First-principles data

formula; symmetry; theory; result
Nb₃In intermetallic; P4/mmm, #123; r²SCAN; "avg. Bader charge (Nb) 0.22 e; avg. Bader charge (In) -0.65 e"
Cu₂Au₄Al intermetallic; I4/mmm, #139; r²SCAN; N(EF) including spin-orbit coupling 0.30 per eV per atom